Calculated properties

Ni(111) on SrMoO4(001) (scheelite structure) by r2SCAN+rVV10 (remark: this method failed a lab check: a work of adhesion's change between two substrates) → work of separation 0.800 J/m², work of adhesion (capped at twice the metal surface energy) 0.804 J/m², wetting angle θ 132 deg
LaMg2(100) covered by Ti2C(100) by r2SCAN+rVV10 → work of separation 2.22 J/m², shortest distance across the interface 2.86 Å, ΔΦ (film relative to the substrate) 0.265 eV
Ta2AlC(0001) covered by ScPt(111), coincidence cell 2 by r2SCAN+rVV10 → work of separation 3.90 J/m², shortest distance across the interface 2.55 Å, ΔΦ (film relative to the substrate) -0.805 eV
Cu2ZnSnS4(001) covered by Zn3P2(001) by r2SCAN+rVV10 → work of separation 1.27 J/m², shortest distance across the interface 2.32 Å, interface dipole potential step ΔV -1.65 eV
CuGaSe2(101) covered by CaHCl(001), coincidence cell 2 by r2SCAN+rVV10 → work of separation 0.162 J/m², shortest distance across the interface 3.33 Å, interface dipole potential step ΔV -0.0129 eV
Ag(100) covered by MnPt(001) by r2SCAN+rVV10 → work of separation 3.30 J/m², shortest distance across the interface 2.86 Å, ΔΦ (film relative to the substrate) 0.853 eV
cubic ZrO2(111) covered by WB(001) by r2SCAN+rVV10 (remark: this method failed a lab check: work of separation) → work of separation 1.60 J/m²
body-centered cubic W(111) covered by NiTe2(0001) by r2SCAN+rVV10 → work of separation 2.39 J/m², shortest distance across the interface 2.63 Å, ΔΦ (film relative to the substrate) 0.431 eV
R-3m RbLuSe2(11-20) on Fd-3m Ge(110) by r2SCAN+rVV10 → work of separation 0.897 J/m², shortest distance across the interface 2.47 Å, interface dipole potential step ΔV -1.51 eV
Ti3Al(0001) covered by Al(111) by r2SCAN+rVV10 → work of separation 3.81 J/m², shortest distance across the interface 2.78 Å, ΔΦ (film relative to the substrate) -0.160 eV
BaMg2Bi2(0001) covered by Bi2Te2Se(0001) by r2SCAN+rVV10 → work of separation 0.393 J/m², shortest distance across the interface 3.07 Å, interface dipole potential step ΔV 0.0814 eV
rhombohedral BaTiO3(11-20) covered by CdTe(110) by r2SCAN+rVV10 → work of separation 0.400 J/m², shortest distance across the interface 2.20 Å, interface dipole potential step ΔV 0.526 eV
Al4CO4(010) covered by SiSe2(010) by r2SCAN+rVV10 → work of separation 0.239 J/m², shortest distance across the interface 2.63 Å, interface dipole potential step ΔV -0.699 eV
R-3m KSmS2(0001) on R-3 BaSnF6(11-20) by r2SCAN+rVV10 → work of separation 0.238 J/m², shortest distance across the interface 2.69 Å, interface dipole potential step ΔV -1.03 eV
P42/mnm MoO2(100) on P-421m BaSe3(100) by r2SCAN+rVV10 (remark: this method failed a lab check: work of separation) → work of separation 0.985 J/m²
ZnO(11-20) covered by Re(10-11) by r2SCAN+rVV10 (remark: this method failed a lab check: work of separation) → work of separation 2.57 J/m²
Im-3m Na(110) on R-3m PdCoO2(01-15), fit 3 by r2SCAN+rVV10 → work of separation 1.94 J/m², shortest distance across the interface 2.11 Å, ΔΦ (film relative to the substrate) -2.87 eV
K2O(110) covered by CuInSe2(101) by r2SCAN+rVV10 → work of separation 1.08 J/m², shortest distance across the interface 1.76 Å, interface dipole potential step ΔV 2.14 eV
Fm-3m NaBr(100) on Pnma CsPbBr3(010) by r2SCAN+rVV10 → work of separation 0.369 J/m², shortest distance across the interface 3.00 Å, interface dipole potential step ΔV -0.489 eV
Nb5B6(010) covered by Pt(110) by r2SCAN+rVV10 → work of separation 6.08 J/m², shortest distance across the interface 2.24 Å, ΔΦ (film relative to the substrate) 1.45 eV
CoSi2(110) covered by FePt(100) by r2SCAN+rVV10 → work of separation 4.36 J/m², shortest distance across the interface 2.40 Å, ΔΦ (film relative to the substrate) -0.172 eV
La2Si2O7(001) covered by CaGeN2(101) by r2SCAN+rVV10 → work of separation 2.54 J/m², shortest distance across the interface 1.93 Å
NiF2(110) covered by InGaSb2(100) [zincblende (110)], coincidence cell 4 by r2SCAN+rVV10 → work of separation 0.908 J/m², shortest distance across the interface 2.27 Å, interface dipole potential step ΔV -1.21 eV
TiO2(101) (I4_1/amd) covered by TiSi(110) by r2SCAN+rVV10 (remark: this method failed a lab check: work of separation) → work of separation 1.11 J/m²
RuO2(100) covered by Na(110), coincidence cell 2 by r2SCAN+rVV10 → work of separation 2.00 J/m², shortest distance across the interface 2.20 Å, ΔΦ (film relative to the substrate) -2.89 eV
monoclinic MoO2(010) covered by SrPd2(111) by r2SCAN+rVV10 → work of separation 1.85 J/m², shortest distance across the interface 2.11 Å, ΔΦ (film relative to the substrate) -3.25 eV
CdF2(110) covered by CdZnTe2(100) [zincblende (110)] by r2SCAN+rVV10 → work of separation 0.551 J/m², shortest distance across the interface 1.91 Å, interface dipole potential step ΔV 1.15 eV
Im-3m Li(100) on Fm-3m Rh(100) by r2SCAN+rVV10 → work of separation 3.29 J/m², shortest distance across the interface 2.56 Å, ΔΦ (film relative to the substrate) -2.10 eV
Fm-3m TiN(100) on Fm-3m Cs2GeF6(110) by r2SCAN+rVV10 (remark: this method failed a lab check: work of separation) → work of separation 0.498 J/m²
F-43m GaSb(110) on Pnma YF3(010) by r2SCAN+rVV10 → work of separation 0.323 J/m², shortest distance across the interface 2.42 Å, interface dipole potential step ΔV 0.128 eV
Ca3VN3(100) covered by La2SiO5(100) by r2SCAN+rVV10 → work of separation 1.02 J/m², shortest distance across the interface 2.28 Å, interface dipole potential step ΔV -0.498 eV
P-3m1 La2O3(01-11) on I-42d AgGaTe2(110) by r2SCAN+rVV10 → work of separation 0.749 J/m², shortest distance across the interface 1.85 Å, interface dipole potential step ΔV -1.60 eV